Computed values

When silicon tetrafluoride (space group I4̄3m) (energy: 28.3) is calculated with Cantera, the retention temperature is 89 K, the sublimation temperature at 1 bar is 156 K and the enthalpy of sublimation at 1 bar is 25.6 kJ/mol.